Computed values

Rb2GeF6 in P63mc; N12; calculated widest DOS gap near the Fermi level E_F 6.557 eV; calculated energy of the lowest unoccupied state relative to the highest occupied state 6.557 eV